Computed values

Within HSE06 on a learned potential's paths, interstitial silicon (Si<sub>i</sub>) diffusion in hexagonal MoSi<sub>2</sub> (path: the easiest) is found to have an E<sub>mig</sub> of 0.79 eV.
Within HSE06 hybrid DFT, interstitial palladium (Pd<sub>i</sub>) diffusion in corundum Al<sub>2</sub>O<sub>3</sub> (q = 0) (remark: r2SCAN's value in the smaller cell, where this and the later corrections are taken, differs from the larger cell's by 0.24 eV; this method missed its lab check) is found to have a diffusion barrier in the (0 0 1) plane of 1.54 eV.
Interstitial manganese (Mn<sub>i</sub>) diffusion in wurtzite AlN (q = +2, unpaired electrons: 5) was studied in r2SCAN meta-GGA (remark: this method missed its lab check), where its diffusion barrier in the (0 0 1) plane equals 1.24 eV.
Interstitial helium (He<sub>i</sub>) diffusion in wurtzite BeO (P6<sub>3</sub>mc, #186) (q = 0) was studied in r2SCAN meta-GGA, where its migration energy (E<sub>m</sub>) parallel to [0 0 1] equals 1.85 eV and its three-dimensional diffusion barrier (upper limit) equals 2.03 eV.